Q: What does vdW-DF-cx give for Ti substituting for Si in TaSi2 (P3112) (1 in 18) (remark: doubtful: it includes the strain energy of another functional's geometry)?
A: The ΔE_sub is 0.92 eV.

Q: What does r²SCAN+D3(BJ) give for the Sb_S defect (site 5 of 8) in Sn3Pt2S8Se2 (P3m1, trigonal) (1 out of 24)?
A: The ΔE_sub is 0.94 eV.

Task: estimate the PET-MAD-S 1.6 (machine-learned potential) result for the Ru_Rh defect in NbRhNi2 (Pmmn, orthorhombic) (1 out of 8).
Answer: ΔE_sub 0.58 eV

Q: What does MACE-MPA-0 (machine-learned potential) give for the Ir_Ti defect in MoSi2-type Ti2Pd (1 out of 18)?
A: The ΔE_sub is -0.46 eV.

Q: What does PET-MAD-S 1.6 (machine-learned potential) give for the Ca_Mg defect in NiAs-type MgTe (P6_3/mmc, hexagonal) (1 out of 24)?
A: The ΔE_sub is -1.59 eV.

Q: What does HSE06 hybrid DFT give for the Hf_Y defect (site 1 of 2) in hexagonal YGaO3 (P6_3cm, hexagonal) (1 out of 6)?
A: The ΔE_sub is 1.64 eV.

Q: What does HSE06 hybrid DFT give for the Ga_Sn defect in SnGeSi4 (P-3m1, trigonal) (1 out of 6)?
A: The ΔE_sub is -0.42 eV.

Q: What does DFT (PBEsol) give for Ag substituting for Pt in Ir3Pt (C2/m) (1 in 9)?
A: The ΔE_sub is 0.68 eV.

Task: estimate the DFT (PBEsol) result for the Se_Cu defect in Cu2ZnSnS4 (I-42m, tetragonal) (1 out of 10).
Answer: ΔE_sub 2.24 eV

Task: estimate the r2SCAN meta-GGA result for the K_Ca defect (site 1 of 2) in Ca2RuAgO6 (R3, rhombohedral) (1 out of 14).
Answer: ΔE_sub 4.47 eV

Q: What does PET-OMat-S (machine-learned potential) give for Fe substituting for Ru (next to 4 Mo, 4 Ni and 4 Ru) in MoRu4Ni3 (Pmm2) (1 in 16)?
A: The ΔE_sub is 0.07 eV.

Q: What does r2SCAN meta-GGA give for the Ga_Al defect (site 1 of 2) in InAl2BP4 (R3m, rhombohedral) (1 out of 8)?
A: The ΔE_sub is 0.48 eV.

Task: estimate the HSE06 hybrid DFT result for the Co_Pt defect in Pt4Cu3Al (C2/m, monoclinic) (1 out of 16) (remark: doubtful: the cell isn't fully relaxed).
Answer: ΔE_sub 0.40 eV

Task: estimate the HSE06 hybrid DFT result for the Al_Si defect in Fe4IrCoSi2 (P-4m2, tetragonal) (1 out of 8) (remark: doubtful: it includes the strain energy of another functional's geometry).
Answer: ΔE_sub -0.05 eV

Q: What does DFT-LDA give for the Sb_Se defect (8-fold site) in ZrSe2 (P4/nmm, tetragonal) (1 out of 16) (remark: doubtful: it includes the strain energy of another functional's geometry)?
A: The ΔE_sub is 1.91 eV.

Q: What does SevenNet-0 (machine-learned potential) give for Co substituting for Nb in A15 Nb3Sn (Pm-3n) (1 in 24)?
A: The ΔE_sub is 0.54 eV.

Q: What does r²SCAN-L give for the Sb_Sn defect in L12 Pt3Sn (1 out of 8) (remark: doubtful: it includes the strain energy of another functional's geometry)?
A: The ΔE_sub is 0.98 eV.

Q: What does DFT (PBEsol) give for Mo substituting for Ir (site 1 of 2) in FeIr3 (P4/mmm) (1 in 24)?
A: The ΔE_sub is -0.32 eV.

Q: What does SG4 give for the Ba_Sr defect in SrMgInAl2 (Imm2, orthorhombic) (1 out of 9) (remark: doubtful: it includes the strain energy of another functional's geometry)?
A: The ΔE_sub is -0.09 eV.

Q: What does optB88-vdW give for the Cu_Te defect (site 4 of 5) in In7Te10 (R32, rhombohedral) (1 out of 20) (remark: doubtful: it includes the strain energy of another functional's geometry)?
A: The ΔE_sub is 2.27 eV.

Task: estimate the DFT (PBEsol) result for Ge substituting for C in Ti3CN2 (P21/m) (1 in 4).
Answer: ΔE_sub 4.50 eV

Task: estimate the HSE06 hybrid DFT result for the Zr_Ti defect in orthorhombic CaTiO3 (Pnma, orthorhombic) (1 out of 8) (remark: doubtful: it includes the strain energy of another functional's geometry).
Answer: ΔE_sub -0.44 eV

Q: What does r2SCAN meta-GGA give for the Zn_Ga defect (5-fold site) in LaIrPtGa2 (Cmme, orthorhombic) (1 out of 12)?
A: The ΔE_sub is 0.90 eV.

Q: What does DFT-LDA give for the As_C defect in Al4CO4 (Cmc2_1, orthorhombic) (1 out of 6) (remark: doubtful: it includes the strain energy of another functional's geometry)?
A: The ΔE_sub is 2.87 eV.